Calculations on Pd1 Ru1 Sc2 (Fm-3m) with GGA-PBEsol yield a ΔHf of -0.76 eV/atom.
With r²SCAN, we obtain for O3 Sr2 Tl2 (R-3m) (remark: without LO-TO splitting) a highest Γ-point phonon frequency of 435 cm^-1.
Calculations on Fe1 Li1 Se2 (I-42d) with r²SCAN yield a calculated density of 3.98 g/cm^3 and a cohesive energy of 3.62 eV/atom.
Calculations on AlB2-type ThAl2 with r²SCAN yield an intrinsic resistivity at 300 K of 18.8 uOhm cm.